Computed values

At the DFT (PBE) level, osmium diantimonide [No. 205] shows a mass density of 10.46 g/cm³, a cohesive energy of the solid of 4.30 eV/atom and a density of states at the Fermi level of 1.10 per eV per atom. Measurements on OsSb2 (loellingite, Pnnm) find a density of 11.291 g/cm³.
According to r2SCAN meta-GGA, Ti2FeCo2Sb2 [P-4m2] has a mass density of 8.00 g/cm³, a cohesive energy of the solid of 4.44 eV/atom and a density of states at the Fermi level of 0.254 per eV per atom.
According to r2SCAN meta-GGA, LiSi$_2$BO$_6$ [No. 5] has a mass density of 2.66 g/cm³, an energy above the convex hull of competing phases of 36 meV atom⁻¹ and a cohesive energy of the solid of 6.23 eV/atom.
According to r²SCAN+rVV10, Hg2MnTe3 [P3m1] has a mass density of 6.95 g/cm³, an energy above the convex hull of competing phases of 13 meV atom⁻¹ and a cohesive energy of the solid of 2.36 eV/atom.
At the r²SCAN+rVV10 level, NaSnTeI [No. 123] shows a mass density of 5.08 g/cm³, an energy above the convex hull of competing phases of 17 meV atom⁻¹ and a cohesive energy of the solid of 3.00 eV/atom.
At the r²SCAN+U+rVV10 level, cobalt(III) oxide [No. 167] shows a mass density of 6.54 g/cm³ and an energy above the convex hull of competing phases of 31 meV atom⁻¹. Experiment gives Co2O3 (phase not stated) a density of 5.18 g/cm³ (given as specific gravity).
According to r2SCAN meta-GGA, SiBO$_3$F [No. 146] has a mass density of 1.04 g/cm³ and a cohesive energy of the solid of 6.25 eV/atom.
At the r²SCAN+rVV10 level, SrInI$_3$ [No. 63] shows a mass density of 4.62 g/cm³, an energy above the convex hull of competing phases of 24 meV atom⁻¹ and a cohesive energy of the solid of 3.14 eV/atom.
At the r2SCAN meta-GGA level, YHfO$_2$N [No. 19] shows a mass density of 8.12 g/cm³, an energy above the convex hull of competing phases of 54 meV atom⁻¹ and a cohesive energy of the solid of 7.31 eV/atom.
According to r2SCAN meta-GGA, MnFeSn [No. 129] has a mass density of 7.33 g/cm³, a cohesive energy of the solid of 3.65 eV/atom and a density of states at the Fermi level of 0.561 per eV per atom.
At the r2SCAN meta-GGA level, Bi3ThO4F5 [P21/m] shows a mass density of 8.31 g/cm³ and a cohesive energy of the solid of 4.85 eV/atom.
At the r²SCAN+rVV10 level, Mn2IBrCl2 [R3m] shows a mass density of 4.10 g/cm³, an energy above the convex hull of competing phases of 36 meV atom⁻¹ and a cohesive energy of the solid of 3.39 eV/atom.
At the r2SCAN meta-GGA level, Cs$_2$Cr$_3$SbTe$_2$ [No. 38] shows a mass density of 4.99 g/cm³, an energy above the convex hull of competing phases of 89 meV atom⁻¹ and a cohesive energy of the solid of 2.89 eV/atom.
At the r2SCAN meta-GGA level, EuCdPH [R-3m] shows a mass density of 6.05 g/cm³, an energy above the convex hull of competing phases of 33 meV atom⁻¹, a cohesive energy of the solid of 2.94 eV/atom and a density of states at the Fermi level of 0.21 per eV per atom.
At the r²SCAN+U+rVV10 level, pyrolusite (manganese dioxide) shows a mass density of 5.25 g/cm³ and an energy above the convex hull of competing phases of -76 meV atom⁻¹. In the lab, it shows a density of 5.026 g/cm³ (rutile).
At the r2SCAN meta-GGA level, sodium hydrosulfide [No. 160] shows a mass density of 1.83 g/cm³ and a cohesive energy of the solid of 2.93 eV/atom. In experiments on NaHS (R-3m), the density is 1.79 g/cm³ (298 K).